Simulation summary

crystal, symmetry, system, functional, remark, result
glassy InGaZnO₄, -, "O atom (bonded to 1 Ga and 2 Zn; 3.72 Å from the defect) at interstitial H (charge -1; as a hydroxyl; nearest metals Zn at 2.4 Å, Ga at 2.5 Å, Ga at 2.7 Å, Zn at 2.9 Å and Zn at 2.9 Å)", r2SCAN meta-GGA, "not checked against measurements; a learned potential made the glass; it may ionize in a larger cell; metals trap two of the electrons, and in HSE06 such forms are almost never as stable as charge +1; without the cell's charged background, about 0.2 eV higher per unit of positive charge; with the core hole its sign may differ", "O 1s binding energy shift in the initial-state approximation, relative to the O mean in the pristine film -0.11 eV; initial-state O 1s core-level shift (CLS) from the same atom's binding energy in the pristine structure 0.07 eV"
an O vacancy near the interface of amorphous HfO2 on amorphous SiO2, -, "2.7 Å into the amorphous HfO2 from interface 1, total charge 0, reaction: the O vacancy + H2 → 2 H on its cations", HISS, one path at one site in one model; an end point may not be fully relaxed; not checked against measurements, "EIS − E(site⁰) − E(H₂, gas) 1.57 eV"
"excess Zn atom dissolved in methylated organosilicate (SiCOH), one –CH3 per Si", -, "q = +2, midgap Fermi level, mean over the most stable site in each supercell", HSE06 on r2SCAN geometries, not checked against measurements; the glass is a bond-switching model, solution energy (atomic Zn reference) 2.21 eV
wurtzite Al0.67Sc0.33N with Hf on 2.08% of the cation sites and C on 2.08% of the anion sites, -, "stress-free, one quasi-random Al31Sc16HfCN47 cell", r2SCAN+rVV10, -, "clamped static relative permittivity perpendicular to the c axis 9.64; low-frequency dielectric constant for E ∥ c, clamped cell 13.85"
YPd₂Si₂, I4/mmm, -, r2SCAN meta-GGA, not checked against measurements, "total Fermi surface area, summed over both spins 27.2 Å⁻²; mean Fermi velocity vF 7.11 ×10⁵ m/s; density of states at the Fermi level 0.419 states/(eV atom)"
a single Ru adatom at a close-packed step of Ir(100), -, -, transition-state theory on r2SCAN+rVV10, "this method missed its lab check on barriers; functionals disagree on its spin; the prefactor is assumed, and may be tenfold off", single-path rate of adatom descent at the step via atomic exchange at 25 °C 1.5e-10 s⁻¹; single-path rate of adatom descent at the step via atomic exchange at 100 °C 4.6e-06 s⁻¹; single-path rate of adatom descent at the step via atomic exchange at 250 °C 0.60 s⁻¹; single-path rate of adatom descent at the step via atomic exchange at 400 °C 410 s⁻¹
RP-phase Sr₅Ti₄O₁₃, -, "(001) film at +3% biaxial strain, space group Cmc21, the ideal Ruddlesden-Popper cell's axes a ≤ b", r2SCAN+rVV10, not checked against measurements, a-axis length 4.010 Å; cell parameter along the b axis 4.010 Å; c 35.149 Å; V/f.u. 282.54 Å^3; average cation–anion–cation bond angle between linked octahedra 170.5 deg
AuAl, P2₁/m, "random substitution of gold by aluminum, 12% of Au sites, equivalent to 6.0 per 100 total lattice sites", DFT (PBEsol), "the perfect host distorts too; a cell changed shape, which a film might not allow", density of states at the Fermi level 0.24 states/(eV atom)